First-principles data

We ran HSE06 hybrid DFT on F migration by the interstitial mechanism in HfZrO4 in Pc (an ordered alloy, path: the lowest for long-range travel along one line, charge -1) (remark: a rival form or path lies close; not checked against measurements) and found that its lowest eigenvalue of the saddle-point elastic dipole tensor relative to the orientation-averaged ground state (positive for lattice expansion) is -10.8 eV, its intermediate principal value of the saddle-point elastic dipole tensor relative to the orientation-averaged ground state (positive = expansive) is 0.5 eV and its largest principal value of the saddle-point elastic dipole tensor relative to the orientationally averaged ground-state dipole tensor (positive for lattice expansion) is 10.2 eV.
We ran r2SCAN+rVV10 on a free-standing (0001) film of 4 cation layers cut from wurtzite (P63mc) GaN (bare, faces named by its polarization as cut) (remark: not checked against measurements; the film left that phase as it relaxed, and what it became depends on the search) and found that its surface excess energy per unit area relative to the parent crystal, averaged over both sides is 2.679 J m-2, its energy difference ΔE relative to the bulk P63mc wurtzite polymorph is 734.3 meV per cation and its vacuum level step across the film (positive-polarization side minus negative-polarization side) is 0.01 eV.
We ran rev-vdW-DF2 on the band of the O-H stretch of OH bonded to Si (the higher in wavenumber of 2 such; one mode per cell) at the reacting site after the step O-H* + SiH2I2 → O-SiH2I* + HI on α-cristobalite SiO2(101) with 4.9 single silanols per nm² (1.6 nm² cell) (remark: not checked against measurements; the product may have lower forms) and found that its infrared band strength per cell for out-of-plane polarisation is 33 km/mol.
When the reaction C5H13O3Si* + H* → C5H14O3Si at a full inhibitor layer of trimethoxy(propyl)silane (bound by Si(nPr)(OMe)3 + H* → SiC5H13O2* + CH4O; 2.5 per nm²) on amorphous HfO$_{2}$ surface with an OH density of 6.7 nm⁻² (1.19 nm² cell) is calculated with r2SCAN+rVV10 (remark: this method missed its lab check on layers' densities and losses; one patch of a glass that a learned potential made), the ΔE$_{r}$ (products adsorbed on the surface) is 1.12 eV, the energy of reaction to the separated products is 2.25 eV and the reaction energy for desorption of the gaseous product is 1.13 eV.
When a Zn atom (bonded to 4 O; 2.23 Å from the defect) at interstitial H (charge -1; as a hydroxyl; nearest metals Zn at 2.2 Å, Zn at 2.7 Å, In at 2.7 Å, Zn at 2.7 Å and Zn at 2.8 Å) in amorphous multicomponent oxide with In, Ga and Zn cations in a mole ratio of 1:1:4 is calculated with r2SCAN meta-GGA (remark: such values missed their lab check; a learned potential made the glass; it may ionize in a larger cell; metals trap two of the electrons, and in HSE06 such forms are almost never as stable as charge +1), the ⁶⁷Zn quadrupolar coupling constant C_Q is 34.2 MHz and the EFG asymmetry parameter η is 0.54.
We ran r2SCAN ΔSCF on r2SCAN+rVV10 geometries on a surface O atom (bonded to H and Zn, and to Al of the adsorbate; 0.7 Å above the adsorbate-free surface's top heavy atom) beside the adsorbed product of the step O-H* + AlCl3 → O-AlCl2* + HCl on hydroxylated wz-ZnO(0001) (5.6 μ-OH nm⁻²) (coverage 0.92 per nm²) (remark: its lab check passed, but had no case like this; the slab has an unscreened polarization field; the slab's own field lowers the top's lines by roughly 0.2 eV against the substrate's; the product may have lower forms) and found that its O 1s core-level binding energy (CLBE, from the surface's pre-adsorption vacuum level, aligned to one measured peak) is 535.76 eV, its O 1s core-level shift with respect to the substrate line is 2.48 eV and its O 1s initial-state shift vs. the substrate line is 0.84 eV.
When MoCl5 adsorbed on a full inhibitor layer of trimethylamine (bound by NMe3 → C3H8N* + ½ H2; 3.4 per nm²) on W (110), bare (1.48 nm² cell) is calculated with transition-state theory on rev-vdW-DF2//r2SCAN+rVV10 (remark: not checked against measurements; with estimated vibrations), the Arrhenius desorption activation energy of the intact molecule at 400 °C is 3.34 eV, the log10[k$_{des}$,mol (s⁻¹)] at 250 °C is -13.6, the log10[k$_{des}$,mol (s⁻¹)] at 400 °C is -6.4 and the log10[k$_{des}$,mol (s⁻¹)] at 550 °C is -1.8.
When the reaction AlMe2(OiPr) → AlMe(OiPr)* + Me* (AlMe2(OiPr) = isopropoxodimethylaluminium) at a full inhibitor layer of bis(dimethylamino)dimethylsilane (bound by SiMe2(NMe2)2 → SiC6H17N2* + ½ H2; 1.9 per nm²), less one molecule per cell, on Ru (0001), bare (1.57 nm² cell, gas at 10 Pa) is calculated with transition-state theory on rev-vdW-DF2//r2SCAN+rVV10 (remark: not checked against measurements; from a constrained structure, not a true saddle; the product can fall back, so it assumes a further step that takes 1 s; with estimated vibrations), the base-10 logarithm of the per-site net rate in s⁻¹ at 150 °C, assuming no competing reactions is 0.4, the base-10 logarithm of the per-site net rate in s⁻¹ at 250 °C, assuming no competing reactions is 0.3 and the base-10 logarithm of the per-site net rate in s⁻¹ at 350 °C, assuming no competing reactions is 0.1.
When the gas-phase dissociative ionization e⁻ + InMe3(NMe3) → InMe3 + NMe3⁺ + 2 e⁻ is calculated with ωB97M-V//ωB97X-D3(BJ) (remark: not checked against measurements), the thermochemical threshold at 0 K is 8.57 eV.
When anatase-type TiO$_{2}$ doped with 1 Ti-site W and 2 O-site N per 8 formula units (lowest arrangement found, stress-free, space group Cm, the ideal anatase cell's axes a ≤ b) is calculated with DFT (PBEsol) (remark: the same calculation in r2SCAN+rVV10 missed its lab check), the polar soft-mode frequency ω$_{SM}$ along a is 248 cm^-1, the soft-mode frequency ω$_{s}$ in the b direction is 154 cm^-1, the soft-mode frequency (E ∥ c) is 295 cm^-1, the soft-mode fraction of the ionic dielectric constant along a is 0.63, the fractional soft-mode contribution to ε$_{ion}$ along b is 0.11 and the relative weight of the soft mode in the phonon part of the permittivity (E ∥ c) is 0.37.
When an As$_\text{i}$ center in 4H-SiC in No. 186 (in the lowest form on its migration path) is calculated with HSE06 hybrid DFT (remark: a rival form or path lies close; the supercell may bias an open shell's anisotropy; not checked against measurements), the lowest principal elastic dipole moment at charge +1 and E$_{F}$ = E$_{v}$ (positive sign: defect expands the lattice) is 33.2 eV, the intermediate principal component of the defect elastic dipole in charge state +1, Fermi energy at the valence-band maximum, positive for a defect that expands the host is 33.7 eV and the largest principal value of the elastic dipole tensor in charge state +1 with the Fermi level at the VBM (positive for lattice expansion) is 53.8 eV.
When a (111) superlattice of perovskite SrTiO3 and LaScO3 (2 and 2 cation planes in turn, stress-free) is calculated with DFT (PBEsol) (remark: not checked against measurements), the formation energy relative to 0.5 perovskite SrTiO$_{3}$ + 0.5 perovskite LaScO$_{3}$ is 33.6 meV per formula unit.
When the removal of one surface atom as InF3(g) on fluorinated bixbyite In$_{2}$O$_{3}$(111), 3.4 bridging F nm⁻², after 2.3 O nm⁻² were each replaced by 2 F (1.78 nm² cell) is calculated with RPBE//r2SCAN+rVV10 (remark: not checked against measurements; a rebuilt layer, which a real surface needn't reach; an upper bound), the E$_{removal}$ (easiest site found, any ligands from the surface) is 3.31 eV.
When rutile TiO2 with 6 Zr for Ti in 8 formula units (one quasi-random cell, stress-free, space group Cm, the ideal rutile cell's axes a ≤ b, single domain at 0 K and fixed strain) is calculated with DFT (PBEsol) (remark: the same calculation in r2SCAN+rVV10 missed its lab check; the cell is polar, so this may be a frozen ferroelectric's response; undoped rutile TiO2 comes out much too soft), the average static dielectric constant is 50.2, the static dielectric constant ε$_{0}$ in the a direction is 51.4, the static permittivity ε$_{b}$ is 51.4 and the total (ionic + electronic) dielectric constant in the c direction is 47.7.
We ran HSE06 hybrid DFT on H_i near the SiO$_{2}$/4H-SiC(1-100) interface (2.9 Å into the 4H-SiC from interface 1, bonded to 1 C + 1 Si at charge +1, bonded to 3 Si at charge -1, Fermi level at the VBM of 4H-SiC, against H2 molecules) (remark: one site in one model; not checked against measurements) and found that its defect formation energy in charge state +1 is 0.41 eV and its defect formation energy in charge state 0 is 2.89 eV.
We ran r2SCAN+rVV10 on the reaction O-H* + AlMe2(OiPr) → O-AlMe2* + iPrOH (AlMe2(OiPr) = isopropoxodimethylaluminium) at a full inhibitor layer of acetic acid (bound by AcOH + OH* → C2H3O2* + H2O; 5.4 per nm²) on amorphous Al$_{2}$O$_{3}$ surface with an OH density of 7.2 nm⁻² (1.11 nm² cell) (remark: one patch of a glass that a learned potential made; the reference layer relaxed to a lower form; the slab has a lower form) and found that its Bader charge of the reacting H atom at the transition state is 0.64 e and its Bader charge of the reacting Al atom at the transition state is 2.46 e.
When OH adsorbed on AlN(0001), with NH2 on three in four of the top Al atoms and NH3 on the rest (coverage 1.00 per nm², intact) is calculated with rev-vdW-DF2//r2SCAN+rVV10 (remark: not checked against measurements; the slab has an unscreened polarization field), the adsorption energy E$_{ads}$ (negative = exothermic) is -0.97 eV.
We ran ωB97M-V//ωB97X-D3(BJ) on the gas-phase dissociation RhCp(C2H4)⁺ → RhCp⁺ + C2H4 (remark: not checked against measurements) and found that its dissociation energy at 0 K is 1.63 eV.
When the gas-phase dissociation SeMe(SiH3) → SeMe + SiH3 is calculated with CCSD(T)//ωB97X-D3(BJ) (remark: not checked against measurements), the D_0 is 3.10 eV.
When the reaction O-H* + Ru(tmm)(CO)3 → O-Ru(CO)3(tmm·H)* (Ru(tmm)(CO)3 = tricarbonyl(trimethylenemethane)ruthenium) at a full inhibitor layer of acetic acid (bound by AcOH + OH* → C2H3O2* + H2O; 4.1 per nm²), less one molecule per cell, on amorphous TiO2 with 4.1 OH per nm² (1.46 nm² cell, gas at 10 Pa) is calculated with transition-state theory on r2SCAN+rVV10 (remark: not checked against measurements; one patch of a glass that a learned potential made; the product can fall back, so it assumes a further step that takes 1 s; with estimated vibrations), the base-10 logarithm of the per-site net rate in s⁻¹ at 150 °C, assuming no competing reactions is -4.9, the base-10 logarithm of the per-site net rate in s⁻¹ at 250 °C, assuming no competing reactions is -5.3 and the base-10 logarithm of the per-site net rate in s⁻¹ at 350 °C, assuming no competing reactions is -6.6.
When the reaction SiH2SiH2* → 2 SiH2* on Si-terminated C54-TiSi2(111) is calculated with harmonic transition-state theory on RPBE//rev-vdW-DF2 (remark: the saddle has no imaginary mode on a rigid slab), the decadic logarithm of the forward rate coefficient in s⁻¹ at 200 °C is 8.8, the decadic logarithm of the forward rate coefficient in s⁻¹ at 300 °C is 9.4, the decadic logarithm of the forward rate coefficient in s⁻¹ at 400 °C is 9.9 and the log10 of the reverse reaction rate per site in s⁻¹ at unit coverages and 300 °C is 7.6.
We ran r2SCAN meta-GGA on the asymmetric 8.9° tilt grain boundary about [111], (0 1 -1)/(1 5 -6) in fcc Cu (remark: a lower structure may exist; may depend on the cell's size) and found that its excess volume divided by interface area, δV is 0.16 Å and its nearest-neighbor Cu-Cu distance (shortest) is 2.28 Å.
When a Ti$_\text{Zr}$ center in polar orthorhombic ZrO$_{2}$ is calculated with DD-RSH-CAM (remark: less sure for a partly filled d or f shell; this method missed its lab check), the (0/1-) thermodynamic transition level above the valence band edge is 4.14 eV, the (0/1-) thermodynamic transition level below the conduction band edge is 2.33 eV, the (1-/2-) thermodynamic transition level above the valence band edge is 5.57 eV and the (1-/2-) thermodynamic transition level below the conduction band edge is 0.90 eV.
We ran PBEsol (partly with r2SCAN force constants) + T-matrix and Boltzmann transport on a Si$_\text{Ga}$ center in GaSb (charge +1, no free-carrier scattering, 1e20 defects/cm³) (remark: the same calculation in r2SCAN missed its lab check on dopants that give free carriers; the defect's scattering is probably a little low; the host's gap nearly or wholly closes in this functional) and found that its κ$_{lat}$(200 K) is 39.0 W/mK, its κ$_{lat}$(400 K) is 18.2 W/mK and its κ$_{lat}$(600 K) is 11.1 W/mK.